Calculated properties

Zr3SeTe5 (P3m1) / MACE-MPA-0 (machine-learned potential) (remark: doubtful: it includes the strain energy of another functional's geometry) / formation enthalpy -0.97 eV per atom
Fe₂Au₆Ni (C2/m, #12) / mBEEF / magnetic moment per atom 0.84 μB/atom